trigonal ordered In0.5Ga0.5Sb0.5As0.5 (space group P3m1, trigonal) | PBEsol | density of states within about 0.2 eV of the Fermi level: 0.110 states/eV per atom
monoclinic ordered GaTe0.5Se0.5 (space group Cm, monoclinic) | PBE+D3 | density of states within about 0.2 eV of the Fermi level: 0.015 states/eV per atom
NiPd, (100) slab, about 13 Å thick ({111} on the underlying cubic axes), with Au for the outermost Pd | PBEsol | density of states within about 0.2 eV of the Fermi level: 1.450 states/eV per atom | spin polarisation near the Fermi level: -74.15 % | largest spin moment on one atom: 0.792 μB
β-AlLi | r²SCAN+D3(BJ) | density of states within about 0.2 eV of the Fermi level: 0.132 states/eV per atom
LaTe, (001) slab, about 10 Å thick, with Ce for the outermost La | WC | density of states within about 0.2 eV of the Fermi level: 3.993 states/eV per atom | largest spin moment on one atom: 0.000 μB
trigonal AlCuAg (space group P3m1, trigonal) | PBEsol | density of states within about 0.2 eV of the Fermi level: 0.296 states/eV per atom | mean Fermi velocity: 9.294 10⁵ m/s | shear modulus (Hill average): 38.76 GPa | Young's modulus (Hill average): 105.0 GPa | elastic constant C11: 173.5 GPa | elastic constant C12: 99.39 GPa
tetragonal Mo2Ti2CN (space group I-4m2, tetragonal), (100) face, 4.2 Å film | r²SCAN+rVV10 | density of states within about 0.2 eV of the Fermi level: 0.657 states/eV per atom
CaC2-type LaC2, (100) face, 7.8 Å film | PBE | density of states within about 0.2 eV of the Fermi level: 0.335 states/eV per atom
trigonal Si3CGe2 (space group P3m1, trigonal) | PBE | density of states within about 0.2 eV of the Fermi level: 0.133 states/eV per atom
orthorhombic NbTa2Si6 (space group C222, orthorhombic), (001) face, 19.8 Å film | PBE | density of states within about 0.2 eV of the Fermi level: 0.587 states/eV per atom
B2 GaCo (space group Pm-3m), (110) surface, 16.3 Å film | LDA (VWN) | density of states within about 0.2 eV of the Fermi level: 0.599 states/eV per atom
trigonal MoVN2 (space group P-3m1, trigonal), (10-10) face, 4.8 Å film | PBEsol | density of states within about 0.2 eV of the Fermi level: 0.535 states/eV per atom
costibite CoSbS (space group Pmn21, orthorhombic) | LDA (remark: doubtful) | density of states within about 0.2 eV of the Fermi level: 0.192 states/eV per atom
CuAu-type BiNa | r²SCAN+rVV10 | density of states within about 0.2 eV of the Fermi level: 0.366 states/eV per atom
tetragonal Ta2Si (space group I4/mcm, tetragonal), (101) face, 5.9 Å film | PBE | density of states within about 0.2 eV of the Fermi level: 0.900 states/eV per atom
rhombohedral MoWN (space group R3m, rhombohedral), (11-20) face, 7.2 Å film | r2SCAN | density of states within about 0.2 eV of the Fermi level: 0.733 states/eV per atom
cubic PdSi (space group P213, cubic) | PBEsol | density of states within about 0.2 eV of the Fermi level: 0.315 states/eV per atom
D023-Ga3Zr, (100) face, 6.0 Å film | WC | density of states within about 0.2 eV of the Fermi level: 0.425 states/eV per atom
trigonal VNbC (space group P3m1, trigonal), (11-20) face, 4.5 Å film | LDA | density of states within about 0.2 eV of the Fermi level: 0.888 states/eV per atom
rhombohedral NiCoSi4 (space group R-3m, rhombohedral), (10-10) face, 4.4 Å film | PBEsol | density of states within about 0.2 eV of the Fermi level: 0.441 states/eV per atom
antifluorite Ir2P | PBE | density of states within about 0.2 eV of the Fermi level: 0.305 states/eV per atom | mean Fermi velocity: 9.717 10⁵ m/s
trigonal Si3Ge2Sn (space group P3m1, trigonal) | RPBE (remark: doubtful) | density of states within about 0.2 eV of the Fermi level: 0.048 states/eV per atom
monoclinic PtSnS2Se2 (space group C2/m, monoclinic) | rev-vdW-DF2 | density of states within about 0.2 eV of the Fermi level: 0.046 states/eV per atom
WRuO4 (space group Cmmm) | PBE | density of states within about 0.2 eV of the Fermi level: 0.437 states/eV per atom
trigonal Pb2AlCo2 (space group P-3m1, trigonal), (10-10) face, 10.4 Å film | PBE+rVV10L | density of states within about 0.2 eV of the Fermi level: 0.960 states/eV per atom
tetragonal NbRuSr2O6 (space group I4/m, tetragonal) | PBEsol | density of states within about 0.2 eV of the Fermi level: 0.332 states/eV per atom | spin polarisation near the Fermi level: -72.50 % | largest spin moment on one atom: 0.574 μB
SnGa3, (010) slab, about 8 Å thick (on the ordered crystal's own axes), with Pb for the outermost Sn | revPBE+D3(BJ) | density of states within about 0.2 eV of the Fermi level: 0.247 states/eV per atom
rhombohedral NiMnTe2 (space group R-3m, rhombohedral), (11-20) face, 5.7 Å film | AM05 | density of states within about 0.2 eV of the Fermi level: 0.538 states/eV per atom | spin polarisation near the Fermi level: 14.33 % | largest spin moment on one atom: 4.170 μB
tetragonal NiRuSi4 (space group P4/mmm, tetragonal), (101) face, 9.6 Å film | r2SCAN | density of states within about 0.2 eV of the Fermi level: 0.511 states/eV per atom
cubic Pt3V (space group Pm-3m, cubic) | revPBE | density of states within about 0.2 eV of the Fermi level: 1.069 states/eV per atom | spin polarisation near the Fermi level: 72.10 % | largest spin moment on one atom: 1.387 μB [measured: Pt3V (phase not stated): ordered moment = 1 μB (for V, 1.7 K, atomically ordered)]
anti-rutile Ti2N | PBE | density of states within about 0.2 eV of the Fermi level: 0.484 states/eV per atom
CoTi (space group Pm-3m), (110) surface, 12.5 Å film | PBE (remark: doubtful) | density of states within about 0.2 eV of the Fermi level: 0.975 states/eV per atom